1. amorphous InGaZnO_x (In/Ga/Zn molar ratio 2/3/1), In atom (neighbours O at 2.01, 2.08 and 2.10 Å; nearest metal In at 3.16 Å; 1.67 Å from the defect) with the most spin in its sphere at an O vacancy (charge +1; the missing O was bonded to 3 In; nearest metals In at 1.7 Å, In at 2.2 Å, In at 2.3 Å, Ga at 3.1 Å and Zn at 3.4 Å): HSE06 on r2SCAN geometries (remark: not checked against measurements; a learned potential made the glass; this method's Ga and In couplings were 30 to 70% too small in two measured radicals; the isotropic part lacks core polarization; this form is never the stable one in HSE06) isotropic hyperfine constant A<sub>iso</sub> of ¹¹⁵In 2971 MHz, ¹¹⁵In hyperfine interaction along the principal axis of weakest coupling 2880 MHz, principal value of A(¹¹⁵In) with the second-largest magnitude 2888 MHz, ¹¹⁵In A-tensor principal value (largest by absolute value) 3144 MHz
2. zinc-blende Si<sub>0.5</sub>Ge<sub>0.5</sub>, phosphorus-hydrogen pair (P<sub>Si</sub>–H<sub>i</sub>), an ordered alloy, charge +1, spin 1/2, about C3v symmetry, nucleus: H with 1 P at 1.50 Å and 1 Ge at 1.85 Å, part of the defect, 1.85 Å from the atom with the most spin: HSE06 (remark: this charge is never the stable one; rough, as it's sensitive to the k-mesh) isotropic hyperfine constant a of the ¹H nucleus -52.6 MHz, ¹H anisotropic hyperfine constant b (A∥ = a + 2b) 19.5 MHz
3. cleavage of the Zn–O bond of the Zn(OH)(H<sub>2</sub>O)<sub>2</sub>–OIn(OH)<sub>2</sub>(H<sub>2</sub>O) cluster by HCl in aqueous solution (model of In, Ga, Zn or Sn oxide, e.g. IGZO or ITO), pathway with the new ligand coordinating to the metal first, 3 additional explicit waters, preformed etchant complex at 1 mol/L: ωB97M-V/C-PCM//B3LYP-D4 (remark: this method missed its lab check; the change with temperature is unreliable; the metal has fewer neighbors than in many solids, so may react far more easily than its film; the metal may hold too few waters; ωB97M-V's barriers on metals are below measured ones; forms with a further bridge, which can be much lower, were left out) decadic logarithm of the Eyring–Polanyi rate per bond in s⁻¹ at 80 °C with the pre-formed etchant complex at 1 mol dm⁻³ 9.5
4. reaction CrO<sub>2</sub>(NH<sub>2</sub>)<sub>2</sub>(g) + e⁻ → CrO<sub>2</sub>(NH<sub>2</sub>)(g) + NH<sub>2</sub>⁺(g) + 2e⁻: CCSD(T)//ωB97X-D3(BJ) (remark: not checked against measurements; some of this molecule's thresholds have a large triples correction; a structure keeps a stray imaginary mode; spin-contaminated) thermochemical threshold at 0 K 14.13 eV
5. hydrogen-occupied oxygen vacancy (one H) in amorphous InGaZnO<sub>4</sub>, -1 charge state, H–In bond lengths 1.72 Å and 2.12 Å, shortest H···O distance 2.83 Å: r2SCAN (remark: a learned potential made the glass; this method's wavenumbers just missed their lab check) highest hydrogen mode frequency, harmonic 1799 cm-1, QTAIM charge of H -0.38 e
6. the gas-phase dissociation SnHEt3 → SnHEt2 + C2H5: r2SCAN-D4//ωB97X-D3(BJ) (remark: not checked against measurements) energy required to break the bond at T = 0 K 2.43 eV
7. fluorinated (-111)-oriented slab of monoclinic ZrO<sub>2</sub> with 18.0 × 10¹⁴ fluorine atoms per cm², reaction Zr* + 4 F* + 2 Hhfac(g) → Zr vacancy + ZrF2(hfac)2(g) + 2 HF(g) at a top Zr atom (originally bonded to already come out onto the surface, 6.4 Å from its site, and has 6 F), restructured surface, 1.33 nm² supercell: RPBE//r2SCAN+rVV10 (remark: r2SCAN+rVV10 missed its lab check on which materials etch; the surface has many rebuilt forms, and lower ones may exist; the surface is metastable, as it has a lower form) total reaction energy per atom removed 1.32 eV
8. monoclinic hafnium oxide (P2<sub>1</sub>/c, No. 14), nickel substitutional on hafnium, charge +2, spin 1, about C1 symmetry, nucleus: Hf with 7 O at 2.02 to 2.33 Å, 2.33 Å from the atom with the most spin: r2SCAN on HSE06 geometries (remark: hardly checked against measurements for such a metal; a lower, rearranged state exists; the isotropic part lacks core polarization) ¹⁷⁷Hf Fermi contact hyperfine interaction -13.7 MHz, axial hyperfine constant b of hafnium-177 with A∥ = a + 2b 0.50 MHz